Computed values

DFT (PBEsol) predicts that V3MnGa2C2 (space group P3m1) has a magnetic moment per atom of 0.21 μB/atom.
RPA@r2SCAN predicts that InB4N5 (space group Imm2) has a formation enthalpy of -0.64 eV atom⁻¹.